MnCoCd2 [P4/mmm, #123] was studied in GGA-PBEsol, where its B0 equals 111 GPa.